Simulation summary

Q: What does PBE give for orthorhombic B1 Pd3 (001) in #62 (9.7 Å film)?
A: The calculated bandgap is 0.00 eV.
In the lab, bulk B1 Pd3 (Pnma) shows a band gap of 0 eV (metallic, no gap).

Task: estimate the PBE result for 3R-WS2 in R3m.
Answer: calculated bandgap 1.01 eV
Experiment gives it an optical gap of 2.07 eV (3R).